First-principles data

| Compound | System | Theory | Remark | Result |
|---|---|---|---|---|
| aqueous cleavage of the Si-O bond of Si-OH at a bridgehead of the cage Si(OSiH2O)3SiH (a cluster model of SiO2) by water (helped by H3PO4) | 3 further explicit waters, etchant at 1 mol/L, an alternative to the lowest path found, associative path | LC-ωPBE-D3(BJ)/SMD//B3LYP-D4 | this method missed its lab check | overall free-energy barrier ΔG‡ (25 °C, largest climb from the reactants or any earlier minimum) 78.7 kJ mol⁻¹ |
| c-Si | S_Si-S_Si complex, charge +1, spin 1/2, about D3d symmetry, nucleus: Si with 4 Si at 2.35 to 2.37 Å, 3.8 Å from the atom with the most spin, mean of 12 alike | PBEsol on HSE06 geometries | probably depends on the cell's size; sensitive to the k-mesh | spin density integrated over the atom's Voronoi cell 0.009 electrons |